## SiF2I2 adsorbed on Si-terminated HfSi(210) (axes b < c < a)
r2SCAN+rVV10//rev-vdW-DF2 results
remark: the same calculation in rev-vdW-DF2 missed its lab check on binding energies; an adsorbate has partly split
Gibbs free energy change on adsorption (harmonic) at 200 °C and 10 Pa: -0.68 eV
Gibbs free energy change on adsorption (harmonic) at 300 °C and 10 Pa: -0.43 eV
Gibbs free energy change on adsorption (harmonic) at 400 °C and 10 Pa: -0.18 eV

## Al(Me-amd)(CH3)2 adsorbed on Al-terminated RuAl(100), Me-amd: N,N'-dimethylacetamidinate
optB88-vdW//rev-vdW-DF2 results
remark: the same calculation in rev-vdW-DF2 missed its lab check on binding energies
Gibbs free energy change on adsorption (harmonic) at 200 °C and 10 Pa: -0.16 eV
Gibbs free energy change on adsorption (harmonic) at 300 °C and 10 Pa: 0.22 eV

## Al(CH2CHCH2)(C2H5)2* on Al-terminated Ni2Al3(10-11)
r2SCAN+rVV10//rev-vdW-DF2 results
remark: the same calculation in rev-vdW-DF2 missed its lab check on binding energies
Gibbs free energy change on adsorption (harmonic) at 200 °C and 10 Pa: -1.03 eV
Gibbs free energy change on adsorption (harmonic) at 300 °C and 10 Pa: -0.73 eV
Gibbs free energy change on adsorption (harmonic) at 400 °C and 10 Pa: -0.42 eV

## SiCl3N(CH3)2 on a NiSi(010) surface terminated by both Ni and Si atoms (indexed with b < a < c)
rev-vdW-DF2 results
remark: this method missed its lab check on binding energies
Gibbs free energy change on adsorption (harmonic) at 200 °C and 10 Pa: 0.67 eV
Gibbs free energy change on adsorption (harmonic) at 300 °C and 10 Pa: 0.93 eV
Gibbs free energy change on adsorption (harmonic) at 400 °C and 10 Pa: 1.20 eV